Calculated properties

We ran r2SCAN+U on Cs2NiFeO4 [C2] and found that its total magnetic moment per atom is 0.0 Bohr magnetons per atom.